First-principles data

r2SCAN on HSE06 geometries run on 4H-silicon carbide (space group P6₃mc, hexagonal), Ca_Si defect, 4H polytype, charge 0, spin 1, on the quasi-cubic site of Si, about Cs symmetry, nucleus: Si with 4 C at 1.86 to 1.91 Å, 1.86 Å from the atom with the most spin, mean of 4 alike (remark: the isotropic part lacks core polarization) finished: ²⁹Si isotropic hyperfine coupling constant = 13.1 MHz, silicon-29 dipolar hyperfine coupling constant (A∥ − A_iso)/2 = 0.30 MHz